First-principles data

At the PET-OMat-S+D3(BJ) (machine-learned potential) level, CdI2-type VBr2 in P-3m1, trigonal (remark: not the ground state) shows a volume of 25 Å³/atom.
At the SevenNet-l3i5 (machine-learned potential) level, CoIr3Pt4Si4 in I-42m, tetragonal shows a volume of 15 Å³/atom.
At the HSEsol level, Y2GaSnGe in Cm, monoclinic shows a volume of 23 Å³/atom.
According to r²SCAN, FeCoB2 in Amm2, orthorhombic (remark: doubtful) has a volume of 8 Å³/atom.
According to EAM (force field), Fe2Co3Pd3 in P3m1, trigonal has a volume of 13 Å³/atom.
At the GGA-PBEsol level, CdGaAsS in R3m, rhombohedral shows a volume of 24 Å³/atom.
According to r²SCAN, SrNiS3 in P63/mmc, hexagonal has a volume of 20 Å³/atom.
According to HSE06, CdZn4Se3Te2 in C2, monoclinic has a volume of 26 Å³/atom.
At the r²SCAN level, Cs3K3Te2SSe3 in R3 shows a volume of 43 Å³/atom.
At the HSE06 level, Mg4Te3Se in Pm-3m, cubic shows a volume of 25 Å³/atom.
According to Stillinger-Weber (force field), Cd2Zn2Hg2S3Se3 in Cm has a volume of 25 Å³/atom.
According to r²SCAN, Sr2GaSiN in P21/m has a volume of 23 Å³/atom.
At the GGA-PBEsol level, Ta2Co3Ru in R-3m, rhombohedral shows a volume of 13 Å³/atom.
According to GGA-PBEsol, Zn2InMg in P-1, triclinic (remark: doubtful: it relaxed to a cell whose proportions differ from the given one's by over 8%) has a volume of 19 Å³/atom.
At the GGA-PBEsol level, WRuCoSi3 in Pmm2 shows a volume of 15 Å³/atom.
According to GGA-PBEsol, CoAg3Ti2Al2 in C222 has a volume of 15 Å³/atom.
According to optB88-vdW, GaSbO4 in C2/m has a volume of 13 Å³/atom.
At the PET-OMat-S (machine-learned potential) level, BaO3 in Aea2 shows a volume of 18 Å³/atom.
According to r²SCAN, La2Rh3Hg in R-3m has a volume of 20 Å³/atom.
At the HSE06 level, RbKSe5 in Cm, monoclinic shows a volume of 31 Å³/atom.
According to r2SCAN+D3(BJ), Mg4GaSn in P4/mmm, tetragonal has a volume of 23 Å³/atom.
According to N12, Ta2NbRu3GeSi2 in Amm2, orthorhombic has a volume of 15 Å³/atom.
According to MACE-MPA-0 (machine-learned potential), Cu2ZnIn2S5 in Cm, monoclinic has a volume of 22 Å³/atom.
At the HSE06 level, Cs2PdH6 in Fm-3m, cubic shows a volume of 21 Å³/atom.
At the GGA-PBEsol level, La3Pt3InGa2 in Amm2, orthorhombic shows a volume of 22 Å³/atom.
According to GGA-PBEsol, AgAuSn2Sb2 in Pca21, orthorhombic has a volume of 25 Å³/atom.
At the LDA level, CsIBrF in I4/mmm shows a volume of 33 Å³/atom.
At the r²SCAN level, BaSr3O8 in Pmm2, orthorhombic shows a volume of 18 Å³/atom.
At the AM05 level, Sr4AgAu3Bi4 in P-43m shows a volume of 30 Å³/atom.
At the MACE-MPA-0 (machine-learned potential) level, TiTaB3 in Cmcm, orthorhombic shows a volume of 10 Å³/atom.
According to GGA-PBEsol, CaMg3F8 in Immm has a volume of 12 Å³/atom.
According to MS1, In4SiCS2 in I-42m has a volume of 24 Å³/atom.